Calculated properties

Task: estimate the PBEsol result for an Al_Ga center in Ga2 Mo1 Ti3 (space group No. 123) (site fraction 1/8).
Answer: ΔE_sub 0.3 eV

Q: What does PBEsol give for La substituting for Ce in CeIr2Sn2 (space group Cmme) (1 in 6)?
A: The ΔE_sub is -0.5 eV.